Simulation summary

Q: What does r²SCAN+U with independent particles and r²SCAN+U's gap, where absorption reaches 1 per μm give for monoclinic vanadium(III) oxide (C2/c) (gap: own, wavelength: 589, thickness: 500) (remark: by direct transitions alone, 0.10 eV above the indirect gap)?
A: The optical absorption edge taken at α = 1 μm⁻¹ is 0.87 eV.

Task: estimate the r²SCAN+U with independent particles and HSE06's gap, where absorption reaches 1 per μm result for rhombohedral CaVO2 (R-3m) (gap: HSE06, wavelength: 589, thickness: 500) (remark: by direct transitions alone, 0.08 eV above the indirect gap).
Answer: optical absorption edge taken at α = 1 μm⁻¹ 3.43 eV

Task: estimate the r²SCAN with independent particles and HSE06's gap, where absorption reaches 1 per μm result for InAsSe (Pnma) (gap: HSE06, wavelength: 589, thickness: 500).
Answer: optical absorption edge taken at α = 1 μm⁻¹ 1.40 eV

Task: estimate the r²SCAN+rVV10 with independent particles and r²SCAN+rVV10's gap, where absorption reaches 1 per μm result for CdZn2O3 (Imm2) (gap: own, wavelength: 1390, thickness: 500).
Answer: optical absorption edge taken at α = 1 μm⁻¹ 0.55 eV

Task: estimate the r²SCAN+rVV10 with independent particles and HSE06's gap, where absorption reaches 1 per μm result for elpasolite cesium sodium yttrium fluoride (gap: HSE06, wavelength: 193, thickness: 500).
Answer: optical absorption edge taken at α = 1 μm⁻¹ 9.48 eV

Q: What does r²SCAN with independent particles and HSE06's gap, where absorption reaches 1 per μm give for orthorhombic CaB2C6 (Fmm2) (gap: HSE06, wavelength: 589, thickness: 500)?
A: The optical absorption edge taken at α = 1 μm⁻¹ is 1.04 eV.